DFT results

GGA-PBEsol gives monoclinic MgSiS3 (C2/c, #15) a volume of 19.7 Å³/atom.